First-principles data

- Rb3Sm(BO3)2 (P-3m1, no. 164): r²SCAN in-plane electron effective mass m*ab 0.66 m_0, electron effective mass along the c axis 0.41 m_0
- Rb5AgPoO2 (P4/mmm, no. 123): r2SCAN+rVV10 in-plane electron effective mass m*ab 1.0 m_0, electron effective mass along the c axis 0.48 m_0
- CuFe2S4 (R3m, no. 160): r²SCAN in-plane electron effective mass m*ab 2.5 m_0, electron effective mass along the c axis 3.0 m_0
- Ga2S3 (C2/m, no. 12): r2SCAN+rVV10 electron m* (∥ b) 0.24 m_0, conduction-band effective mass at 12° from the a axis 0.26 m_0, me* at 12° from the ab-plane normal 0.50 m_0
- Na4CeHo3S8 (R-3m, no. 166): r²SCAN in-plane electron effective mass m*ab 0.62 m_0, electron effective mass along the c axis 0.85 m_0
- TlIn(CO3)2 (C2/c, no. 15): r²SCAN electron m* (∥ b) 1.1 m_0, electron effective mass m* parallel to the reciprocal axis a* 1.6 m_0, electron effective mass along the c axis 8.8 m_0
- Mg2GaNbN4 (Pmn21): r²SCAN electron effective mass along a 0.76 m_0, electron effective mass along the c axis 1.4 m_0, electron m* (∥ b) 2.3 m_0
- AlPSe2S2 (P222, no. 16): r2SCAN+rVV10 electron effective mass along a 1.0 m_0, electron m* (∥ b) 1.2 m_0, electron effective mass along the c axis 3.9 m_0
- CsCu(SO4)2 (P-1, no. 2): r²SCAN conduction-band effective mass at 10° from the a axis 12 m_0
- zircon-type LaPO4: r²SCAN in-plane electron effective mass m*ab 11 m_0, electron effective mass along the c axis 7.8 m_0
- SrF2 (P-62m): r²SCAN in-plane electron effective mass m*ab 0.71 m_0, electron effective mass along the c axis 0.44 m_0
- Al2Se5 (I4/m): r2SCAN+rVV10 in-plane electron effective mass m*ab 0.88 m_0, electron effective mass along the c axis 0.94 m_0
- Ba2PdUS6 (C2/m): r2SCAN+rVV10 electron effective mass along the c axis 2.8 m_0, electron m* (∥ b) 3.2 m_0
- Li2TlBi3S6 (C2/m): r²SCAN effective electron mass at 5° to the [101] direction 0.16 m_0, electron m* (∥ b) 0.27 m_0, electron effective mass in a direction tilted 21 degrees from the c axis 0.45 m_0
- CsCO2N6 (P21/c, no. 14): r²SCAN effective electron mass at 25° to the [101] direction 16 m_0, conduction-band effective mass along the [10−1] axis 47 m_0
- C18H24K2O8S2 (P-1): r2SCAN+rVV10 electron effective mass along a 1.6 m_0, electron effective mass at 20° from the normal to the ac plane 46 m_0
- Rb3LaPu2Se6 (C2/m, no. 12): r2SCAN+rVV10 electron effective mass along a 8.4 m_0, electron m* (∥ b) 8.7 m_0
- Li2TcO4 (I-42d, no. 122): r²SCAN in-plane electron effective mass m*ab 2.7 m_0, electron effective mass along the c axis 2.1 m_0
- K2NaAg3(CN)6 (P-31m, no. 162): r²SCAN in-plane electron effective mass m*ab 0.48 m_0, electron effective mass along the c axis 2.8 m_0
- LaMgFeSnO6 (Pc): r2SCAN+U electron eff. mass (21° off the (100) normal) 20 m_0
- Ac2NiO4 (I4/mmm, no. 139): r2SCAN+U in-plane electron effective mass m*ab 0.44 m_0, electron effective mass along the c axis 0.72 m_0
- KZn4(PO4)3 (Pccn, no. 56): r²SCAN electron effective mass along the c axis 0.48 m_0, electron effective mass along a 0.50 m_0, electron m* (∥ b) 0.52 m_0
- SrTeS3 (P21/m, no. 11): r2SCAN+rVV10 electron m* (∥ b) 0.14 m_0, effective electron mass at 6° to the [10−1] direction 0.37 m_0, effective electron mass at 10° to the [101] direction 0.65 m_0
- Tl3ScSb2S6 (C2/m, no. 12): r2SCAN+rVV10 me* at 19° from the ab-plane normal 0.25 m_0, electron m* (∥ b) 0.27 m_0, conduction-band effective mass at 19° from the a axis 0.30 m_0